{"formula": "C4 Ta1 Ti7", "sg": "R3m", "xc": "MACE-MPA-0 (machine-learned potential)", "compression modulus [GPa]": 152}